Calculated properties

## rhombohedral Sr₃CoZnO₆ (space group No. 167), indium on the zinc site, 1 of 4 replaced
HSE06 results
total spin moment ms of the cell: 3 μB
largest atomic spin magnetic moment: 1.063 μB

## Ba3NiN2O (space group P4/mmm), neutral O vacancy, 28-atom cell
r2SCAN results
remark: doubtful: the moment doesn't fit the electron count, so bands are partly filled on this k-mesh
total spin moment ms of the cell: 8.197 μB
largest atomic spin magnetic moment: 1.001 μB

## Cu2ZnSiS4 (space group Pmn21), Sb substituting for Zn, 1 in 4
LDA results
total spin moment ms of the cell: 1 μB
largest atomic spin magnetic moment: 0.455 μB

## cristobalite-type germanium dioxide (space group No. 92), silver on the germanium site, 1 of 8 replaced
PBEsol+D3(BJ) results
total spin moment ms of the cell: 1 μB
largest atomic spin magnetic moment: 0.172 μB